Simulation summary

wz-CdS (P6_3mc) with 2.78% In substitution on the Cd sublattice, 5.5×10²⁰ cm⁻³, periodic doping, neutral charge state, lattice vectors held at pristine r2SCAN+rVV10 values, SOC off | r²SCAN (remark: not checked against measurements) | electron–dopant scattering potential (rms matrix element × cell volume) for states 0.47 Å⁻¹ apart and 0.85 eV from the band edge 180 eV Å³